Formula, Symmetry, Case, Method, Remark, Isotropic hyperfine parameter A_iso of ¹⁴N [MHz], Nitrogen-14 anisotropic hyperfine parameter (A∥ − a)/2 [MHz]
wurtzite aluminium nitride, "P63mc, no. 186", "substitutional W impurity at the Al site, charge +1, spin 1, about C3v symmetry, nucleus: N with 4 Al at 1.91 to 1.99 Å and 1 W at 2.72 Å, 2.72 Å from the atom with the most spin", r2SCAN on HSE06 geometries, in a test radical the isotropic part was over 25% off the all-electron value, 0.10, -0.04